Calculated properties

Formula & System & Theory & Remark & Result \\
\hline
hydrogenated amorphous silicon carbonitride (a-SiCN:H, 39 at.% H, Si36N22C28H54 cell) & reaction Si-N + NH3 → Si-NH2 + H-N of one molecule with one Si-N bond, at one 1.79 Å bond picked for a low product, with the attacked Si bonded to 4 N, and the leaving N to 3 Si at angles of 112° and 127° to the bond, at the transition state & r2SCAN+rVV10 & the glass is a bond-switching model & imaginary wavenumber with the rest of the glass held still 1420 cm-1; distance from the attacked Si to the leaving N 1.98 Å; distance from the attacked Si to the molecule's N 1.83 Å; distance from the molecule's N to the transferred H 1.40 Å; distance from the leaving N to the transferred H 1.27 Å \\
Si28B6P4O75 model of BPSG with three B and two P for every 14 Si & reaction P=O + H2O → P(OH)-OH of one molecule with one P=O bond, at one 1.45 Å bond picked as typical, with the attacked P bonded to O at 1.45, O at 1.56, O at 1.57 and O at 1.61 Å, and the double bond's O to 1 P, at the transition state & r2SCAN+rVV10 & the glass is a bond-switching model & imaginary wavenumber with the rest of the glass held still 1152 cm-1; distance from the attacked P to the double bond's O 1.54 Å; distance from the attacked P to the molecule's O 1.96 Å; distance from the molecule's O to the transferred H 1.24 Å; distance from the double bond's O to the transferred H 1.21 Å \\
glassy As2Se3 & reaction As-As + H2O → As-OH + H-As of one molecule with one As-As bond, at one 2.52 Å bond picked for a low transition state, with the attacked As bonded to 2 Se and 1 As, and the leaving As to 2 Se and 1 As at angles of 86° and 96° to the bond, at the transition state & r2SCAN+rVV10 & a learned potential made the glass; other bonds change too; the highest of 2 saddles & imaginary wavenumber with the rest of the glass held still 800 cm-1; distance from the attacked As to the leaving As 3.60 Å; distance from the attacked As to the molecule's O 1.99 Å; distance from the molecule's O to the transferred H 1.22 Å; distance from the leaving As to the transferred H 1.83 Å \\
low-k organosilicate glass (SiCOH) with a 1:1 CH3:Si ratio (Si22C22O33H66 supercell) & reaction Si-CH3 + H2 → Si-H + CH4 of one molecule with one Si-CH3 bond, at the top of the barrier for cleaving one typical 1.84 Å bond between the attacked Si center with 3 O and 1 C ligands and a leaving C connected to 3 H and 1 Si at 111, 111 and 111 degrees to that bond & r2SCAN+rVV10 & the glass is a bond-switching model; other bonds change too & imaginary wavenumber with the rest of the glass held still 1274 cm-1; distance from the attacked Si to the leaving C 2.18 Å; distance from the attacked Si to the molecule's attacking H 1.68 Å; distance from the molecule's attacking H to the transferred H 1.12 Å; distance from the leaving C to the transferred H 1.36 Å \\
amorphous La2Si2O7 & reaction La-O + H2O → La-OH + H-O of one molecule with one La-O bond, at one 2.51 Å bond picked as typical, with the attacked La bonded to 7 O, and the leaving O to 1 Si and 2 La at angles of 97° and 136° to the bond, at the transition state & r2SCAN+rVV10 & a learned potential made the glass; other bonds change too & imaginary wavenumber with the rest of the glass held still 197 cm-1; distance from the attacked La to the leaving O 4.09 Å; distance from the attacked La to the molecule's O 2.26 Å; distance from the molecule's O to the transferred H 2.58 Å; distance from the leaving O to the transferred H 0.97 Å \\
glassy Hf2Si2O5N2 & reaction Si-N + H2O → Si-OH + H-N of one molecule with one Si-N bond, at one 1.69 Å bond picked for a low transition state, with the attacked Si bonded to 3 O and 1 N, and the leaving N to 1 Si and 3 Hf at angles of 95°, 97° and 138° to the bond, at the transition state & r2SCAN+rVV10 & a learned potential made the glass; other bonds change too; the attacked bond doesn't fully break & imaginary wavenumber with the rest of the glass held still 691 cm-1; distance from the attacked Si to the leaving N 1.74 Å; distance from the attacked Si to the molecule's O 2.63 Å; distance from the molecule's O to the transferred H 1.20 Å; distance from the leaving N to the transferred H 1.33 Å \\
amorphous SiOCN containing 11 atomic percent hydrogen (modeled as Si40O40N18C10H14) & reaction Si-C + HF → Si-F + H-C of one molecule with one Si-C bond, at one 1.88 Å bond picked as typical, with the attacked Si bonded to 2 O, 1 N and 1 C, and the leaving C to 2 H and 2 Si at angles of 106°, 106° and 129° to the bond, at the transition state & r2SCAN+rVV10 & the glass is a bond-switching model & imaginary wavenumber with the rest of the glass held still 613 cm-1; distance from the attacked Si to the leaving C 2.15 Å; distance from the attacked Si to the molecule's F 2.05 Å; distance from the molecule's F to the transferred H 1.24 Å; distance from the leaving C to the transferred H 1.27 Å \\
hydrogenated amorphous silicon nitride (a-SiN:H, 20 at.% H, Si44N62H26 supercell) & reaction Si-H + H2 → Si-H + H2 of one molecule with one Si-H bond, at one 1.48 Å bond picked as typical, with the attacked Si bonded to 1 H and 3 N, and the leaving H to 1 Si, at the transition state & r2SCAN+rVV10 & the glass is a bond-switching model; other bonds change too & imaginary wavenumber with the rest of the glass held still 1217 cm-1; distance from the attacked Si to the leaving H 1.72 Å; distance from the attacked Si to the molecule's attacking H 1.67 Å; distance from the molecule's attacking H to the transferred H 1.13 Å; distance from the leaving H to the transferred H 0.99 Å \\